Computed values

* ScBi2SeS3Cl (space group Cm): PBEsol (remark: doubtful: it relaxed to a cell whose proportions differ from the given one's by over 8%) mean atomic volume 22.9 A^3/atom